At the HSE06-D3(BJ)//r2SCAN+rVV10 with a ωB97M-V cluster correction level, the etch step (*Ge)SiCl3 → *GeCl + SiCl2(g) (SiCl2 leaving; once the site has reacted with 2 HCl) on Cl-terminated Si0.5Ge0.5(100)-(2×1) with one Cl per dimer atom (at the Si that starts bonded to Cl at 2.03, Cl at 2.03, Cl at 2.04 and Ge at 2.43 Å, whose 2.03 Å bond breaks, whose 2.43 Å bond breaks, 1.22 nm² cell) (remark: r2SCAN+rVV10 missed its lab check on desorption; includes the strain of a crowded layer; may include the relief of strain in an etched pit; one random arrangement of the alloy) shows a reaction energy (to the separated products) of 1.76 eV and a desorption energy of the gaseous product of 0.48 eV.

At the HSE06 (partly with r2SCAN force constants) + T-matrix and Boltzmann transport level, a substitutional Sb impurity at the B site in cubic BAs [F-43m, cubic] (charge +1, 1 unpaired electron, no free-carrier scattering, 1e20 defects/cm³) (remark: the same calculation in r2SCAN missed its lab check on dopants that give free carriers; leaves out scattering by the defect's spin or reorientation; from a small supercell, whose images affect the defect strongly) shows a reduction of the lattice thermal conductivity at 300 K of 93 % and an added thermal resistivity at 300 K of 8.0 m K/kW.

According to r2SCAN+rVV10, the P21/c monoclinic phase of HfO2 with Si dopants occupying 18.8% of cation sites (stress-free, one quasi-random Hf26Si6O64 cell) (remark: not checked against measurements; the monoclinic phase is strongly distorted) has a Hill bulk modulus of 206 GPa and a Hill shear modulus of 83 GPa.

At the scalar-relativistic PBE0 level, the isolated neutral Ag–Au diatomic system (lowest electronic state found, classical scattering by the repulsive part of the potential, by centre-of-mass energy) (remark: not checked against measurements) shows a momentum-transfer cross section (at 100 eV) of 5.60 Å², a momentum-transfer cross section (at 300 eV) of 3.66 Å², a momentum-transfer cross section (at 1000 eV) of 2.11 Å² and a momentum-transfer cross section (at 3000 eV) of 1.19 Å².

According to BEEF-vdW on rescaled rev-vdW-DF2 geometries, Mg in place of one Si atom in the top plane of the Si-terminated NiSi2(111) surface (remark: the same calculation in rev-vdW-DF2 missed its lab check on pure metals) has a substitution energy (Mg taken from solid Mg, Si returned to solid Si) of -0.42 eV and a segregation energy (from the like site 4.6 Å deep, negative if this site is favored) of -0.10 eV.

According to GGA-PBEsol, the band of the torsion of CH3 bonded to N (mixed with the skeletal bend at Hf bonded to three N and O; 2 modes per cell) at the reacting site after the step O-H* + Hf(NMe2)4 → O-Hf(NMe2)3* + HNMe2 on 2×1-reconstructed (100) face of germanium with each row consisting of identically oriented OH–Ge–Ge–H dimers (1.3 nm² cell) (remark: not checked against measurements; the product may have lower forms; rough, from few k-points) has an infrared intensity (per cell, summed over both in-plane directions) of 42 km/mol.

According to RPBE ΔSCF on r2SCAN+rVV10 geometries, a Cl atom (bonded to Si, and to Mo of the surface; one of 3 alike) of intact adsorbed SiHCl3 on pristine molybdenum (110) substrate (coverage 0.89 per nm²) (remark: its lab check passed, but had no case like this; at best metastable, as a reacted form is lower) has a core-level Cl 2p3/2 binding energy (from the Fermi level, calibrated to one measured line) of 200.83 eV.

According to r2SCAN + T-matrix, a substitutional Ge impurity at the Be site in bromellite (BeO) (neutral) (remark: not checked against measurements) has a resonant phonon-scattering frequency of 2.9 THz.

According to r2SCAN meta-GGA, N on P's site next to a vacancy of P in zinc-blende InP [F-43m] (charge +3, Cs symmetry, local vibrational mode: the 3rd highest of 3) has a harmonic wavenumber of 394 cm-1, a harmonic wavenumber (64-site cell, one k-point) of 391 cm-1 and a harmonic wavenumber (¹⁵N in place of ¹⁴N at the defect's N) of 382 cm-1.

According to optB88-vdW//rev-vdW-DF2, AlH(CH3)Cl/RhAl(110) with mixed Al/Rh termination (remark: the same calculation in rev-vdW-DF2 missed its lab check on binding energies) has a harmonic free energy of adsorption at 10 Pa (200 °C) of -1.25 eV, a harmonic free energy of adsorption at 10 Pa (300 °C) of -0.99 eV and a harmonic free energy of adsorption at 10 Pa (400 °C) of -0.73 eV.

At the optB88-vdW//r2SCAN+rVV10 level, acetylacetone (enol) adsorbed on clean (110) surface of tungsten (1.13 nm² cell) (remark: not checked against measurements) shows a molecular adsorption energy (negative if bound) of -2.42 eV.

According to r2SCAN+rVV10, an inhibitor layer of butanethiol (bound by BuSH + OH* → C4H9S* + H2O) on amorphous MoO3, OH coverage 4.1 nm⁻² (native MoOx model) (1.46 nm² cell, 0.7 molecules per nm²) (remark: one patch of a glass that a learned potential made; this layer may not form) has a mean length of the S-Mo bonds to the surface of 2.55 Å, a mean Bader charge of a molecule's largest adsorbed fragment of -0.27 e and a change in the cell's dipole moment from the uninhibited surface (positive if its positive end points outward) of 0.25 e Å.

According to r2SCAN with semicore states, an O atom (bonded to 2 In and 1 Zn at 1.93 to 2.14 Å) in amorphous InGaZnO4 generated with a cooling rate of 3 K/ps (defect-free, quenched sample 5) (remark: such values missed their lab check; a learned potential made the glass) has a quadrupole coupling C_Q of ¹⁷O of 4.24 MHz.

At the r2SCAN+rVV10 level, O3 on fluorinated β-Ga2O3(010) (2.9 terminal F and 8.7 bridging F per nm²) (coverage 0.73 per nm², intact) (remark: the surface is metastable, as it has a lower form) shows a deformation energy of the surface of 0.18 eV, a deformation energy of the adsorbate of 0.08 eV, an interaction energy of the deformed adsorbate and surface of -1.11 eV, a nonlocal dispersion term of the adsorption energy of -0.16 eV, a zero-point energy change on adsorption of 0.05 eV and a highest harmonic wavenumber of the adsorbate of 1363 cm-1.

According to transition-state theory on ωB97M-V//r2SCAN+rVV10, tetrakis(dimethylamido)hafnium adsorbed on a full inhibitor layer of butanethiol (bound by BuSH + OH* → C4H9S* + H2O; 3.1 per nm²) on amorphous Ta2O5 surface with an OH density of 4.7 nm⁻² (1.27 nm² cell) (remark: not checked against measurements; one patch of a glass that a learned potential made; the slab has a lower form; with estimated vibrations) has a Arrhenius activation energy of molecular desorption (250 °C) of 1.58 eV, a log10 of the rate constant of molecular desorption in s⁻¹ (150 °C) of 4.9, a log10 of the rate constant of molecular desorption in s⁻¹ (250 °C) of 8.5 and a log10 of the rate constant of molecular desorption in s⁻¹ (350 °C) of 10.9.

According to r2SCAN+rVV10, MoCl5 adsorbed on a full inhibitor layer of benzenethiol (bound by PhSH + NH2* → C6H5S* + NH3; 3.4 per nm²) on a-Si3N4 with 4.3 NH2/nm² and 4.3 NH/nm² (1.16 nm² cell) (remark: not checked against measurements; one patch of a glass that a learned potential made; the slab has a lower form) has a molecular adsorption energy (negative if bound) of -0.59 eV.